Simulation summary

adsorbate-free Ru (0001) facet, surface Ru atom (bonded to 9 Ru, and to 2 C of the adsorbate; level with the adsorbate-free surface's top heavy atom; one of 3 alike) beside intact adsorbed NiCp2, coverage 0.99 per nm² by r2SCAN+rVV10 (remark: partly dissociated, with a bond stretched by over 18%) => shortest Ru-Ru bond distance 2.58 Å, longest Ru–Ru bond length 2.76 Å, length of the shortest ruthenium–carbon bond to the adsorbate 2.19 Å, longest surface–adsorbate Ru–C bond 2.55 Å